Computed values

We ran r2SCAN on an O atom (bonded to 1 In, 1 Ga and 2 Zn; 2.91 Å from the defect) at an O vacancy holding one H (charge +1; as H on metal; the missing O was bonded to 1 Ga and 2 Zn; nearest metals Ga at 1.7 Å, Zn at 1.8 Å, Zn at 2.4 Å, Zn at 3.3 Å and Zn at 3.4 Å) in amorphous InGaZnO4 of low density (5.53 g/cm³) (remark: not checked against measurements; a learned potential made the glass; without the cell's charged background, about 0.2 eV higher per unit of positive charge; with the core hole its sign may differ) and found that its ΔE_B(O 1s, initial state) with respect to the pristine-film O average is 0.39 eV and its change in the atom's initial-state O 1s binding energy on introducing the defect is -0.12 eV.
When an O atom (bonded to 2 In and 1 Ga; to 2 In, 1 Ga and 1 Zn without the defect; 2.51 Å from the defect) at an O vacancy (charge +2; the missing O was bonded to 1 Ga and 2 Zn; nearest metals Zn at 2.4 Å, Ga at 2.5 Å, Zn at 2.7 Å, Zn at 3.0 Å and Zn at 3.4 Å) in a-In–Ga–Zn–O with cation ratio In:Ga:Zn = 5:1:3 is calculated with r2SCAN (remark: not checked against measurements; a learned potential made the glass; includes a lasting rearrangement of the glass; without the cell's charged background, about 0.2 eV higher per unit of positive charge; with the core hole its sign may differ), the ΔE_B(O 1s, initial state) with respect to the pristine-film O average is 0.14 eV and the change in the atom's initial-state O 1s binding energy on introducing the defect is 0.06 eV.
When an O atom (neighbours Ga at 1.86 Å (which has 4 O), Ga at 1.90 Å (4 O), In at 2.18 Å (5 O); 2.46 Å from the defect) at an O vacancy (charge 0; the missing O was bonded to 3 In; nearest metals In at 1.6 Å, In at 2.0 Å, In at 2.2 Å, Ga at 3.0 Å and Zn at 3.2 Å) in a-In–Ga–Zn–O with cation ratio In:Ga:Zn = 4:2:3 is calculated with r2SCAN (remark: not checked against measurements; a learned potential made the glass; with the core hole its sign may differ), the ΔE_B(O 1s, initial state) with respect to the pristine-film O average is 0.32 eV and the change in the atom's initial-state O 1s binding energy on introducing the defect is 0.41 eV.
We ran r2SCAN on an O atom (bonded to 1 Ga and 2 Zn; 3.32 Å from the defect) at an O vacancy (charge 0; the missing O was bonded to 2 In and 2 Zn; nearest metals Zn at 1.7 Å, In at 1.7 Å, In at 2.3 Å, Zn at 3.0 Å and Ga at 3.5 Å) in a-In–Ga–Zn–O with cation ratio In:Ga:Zn = 1:1:2 (remark: not checked against measurements; a learned potential made the glass; the structure isn't a minimum in HSE06; with the core hole its sign may differ) and found that its ΔE_B(O 1s, initial state) with respect to the pristine-film O average is 0.15 eV and its change in the atom's initial-state O 1s binding energy on introducing the defect is 0.18 eV.
When an O atom (bonded to 2 In and 1 Ga; 3.89 Å from the defect) at interstitial H (charge +1; as a hydroxyl; nearest metals Ga at 2.3 Å, Ga at 2.4 Å, Ga at 2.6 Å, Zn at 2.7 Å and In at 2.7 Å) in amorphous In-Ga-Zn oxide (In:Ga:Zn = 2:2:1) is calculated with r2SCAN (remark: not checked against measurements; a learned potential made the glass; without the cell's charged background, about 0.2 eV higher per unit of positive charge; with the core hole its sign may differ), the ΔE_B(O 1s, initial state) with respect to the pristine-film O average is -0.06 eV and the change in the atom's initial-state O 1s binding energy on introducing the defect is 0.17 eV.
When an O atom (bonded to 1 Ga and 2 Zn; 3.55 Å from the defect) at interstitial H (charge -1; as a hydroxyl; nearest metals Ga at 2.4 Å, Ga at 2.5 Å, Ga at 2.5 Å, Ga at 2.7 Å and In at 3.3 Å) in a-In–Ga–Zn–O with cation ratio In:Ga:Zn = 1:3:2 is calculated with r2SCAN (remark: not checked against measurements; a learned potential made the glass; it may ionize in a larger cell; metals trap two of the electrons, and in HSE06 such forms are almost never as stable as charge +1; without the cell's charged background, about 0.2 eV higher per unit of positive charge; with the core hole its sign may differ), the ΔE_B(O 1s, initial state) with respect to the pristine-film O average is 0.11 eV and the change in the atom's initial-state O 1s binding energy on introducing the defect is 0.53 eV.
When an O atom (bonded to 2 In, 1 Ga and 1 Zn; 2.77 Å from the defect) at an O vacancy holding one H (charge +1; as H on metal; the missing O was bonded to 2 In and 1 Ga; nearest metals In at 2.0 Å, In at 2.1 Å, Ga at 3.0 Å, In at 3.3 Å and Zn at 3.3 Å) in a-In–Ga–Zn–O with cation ratio In:Ga:Zn = 1:2:1 is calculated with r2SCAN (remark: not checked against measurements; a learned potential made the glass; without the cell's charged background, about 0.2 eV higher per unit of positive charge; with the core hole its sign may differ), the ΔE_B(O 1s, initial state) with respect to the pristine-film O average is 0.61 eV and the change in the atom's initial-state O 1s binding energy on introducing the defect is 0.21 eV.
We ran r2SCAN on an O atom (bonded to 3 In and 1 Ga; 2.87 Å from the defect) at an O vacancy holding one H (charge -1; as H on metal; the missing O was bonded to 3 In and 1 Ga; nearest metals In at 1.6 Å, In at 1.7 Å, In at 2.5 Å, In at 3.3 Å and In at 3.4 Å) in a-In–Ga–Zn–O with cation ratio In:Ga:Zn = 4:1:1 (remark: not checked against measurements; a learned potential made the glass; it may ionize in a larger cell; metals trap two of the electrons, and in HSE06 such forms are almost never as stable as charge +1; without the cell's charged background, about 0.2 eV higher per unit of positive charge; with the core hole its sign may differ) and found that its ΔE_B(O 1s, initial state) with respect to the pristine-film O average is 0.70 eV and its change in the atom's initial-state O 1s binding energy on introducing the defect is -0.06 eV.
When an O atom (bonded to 4 Zn; 2.35 Å from the defect) at an O vacancy (charge +2; the missing O was bonded to 4 Zn; nearest metals Zn at 2.0 Å, Zn at 2.4 Å, Zn at 2.4 Å, Zn at 2.5 Å and Zn at 3.2 Å) in a-InZnO (In:Zn = 1:5) is calculated with r2SCAN (remark: not checked against measurements; a learned potential made the glass; includes a lasting rearrangement of the glass; without the cell's charged background, about 0.2 eV higher per unit of positive charge; with the core hole its sign may differ), the ΔE_B(O 1s, initial state) with respect to the pristine-film O average is 0.15 eV and the change in the atom's initial-state O 1s binding energy on introducing the defect is 0.69 eV.
We ran r2SCAN on an O atom (bonded to 2 In and 1 Ga; to 3 In and 1 Ga without the defect; 2.86 Å from the defect) at interstitial H (charge -1; as H on metal; nearest metals In at 1.8 Å, In at 1.9 Å, Ga at 2.8 Å, Ga at 3.2 Å and In at 3.5 Å) in amorphous In-Ga oxide (In:Ga = 3:1) (remark: not checked against measurements; a learned potential made the glass; usually not the lowest form at this charge; without the cell's charged background, about 0.2 eV higher per unit of positive charge; with the core hole its sign may differ) and found that its ΔE_B(O 1s, initial state) with respect to the pristine-film O average is -0.31 eV and its change in the atom's initial-state O 1s binding energy on introducing the defect is -0.15 eV.
When an O atom (bonded to 2 In; 3.81 Å from the defect) at an O vacancy (charge 0; the missing O was bonded to 3 In; nearest metals In at 1.8 Å, In at 2.0 Å, In at 2.0 Å, Ga at 3.2 Å and In at 3.6 Å) in amorphous In-Ga oxide (In:Ga = 1:1) is calculated with r2SCAN (remark: not checked against measurements; a learned potential made the glass; with the core hole its sign may differ), the ΔE_B(O 1s, initial state) with respect to the pristine-film O average is -1.04 eV and the change in the atom's initial-state O 1s binding energy on introducing the defect is 0.06 eV.
When an O atom (bonded to 2 In and 2 Zn; 2.19 Å from the defect) at interstitial H (charge +1; as a hydroxyl; nearest metals Zn at 2.4 Å, Zn at 2.4 Å, Zn at 2.4 Å, In at 2.5 Å and In at 2.7 Å) in amorphous In-Zn oxide (In:Zn = 1:3) is calculated with r2SCAN (remark: not checked against measurements; a learned potential made the glass; without the cell's charged background, about 0.2 eV higher per unit of positive charge; with the core hole its sign may differ), the ΔE_B(O 1s, initial state) with respect to the pristine-film O average is 0.10 eV and the change in the atom's initial-state O 1s binding energy on introducing the defect is 0.11 eV.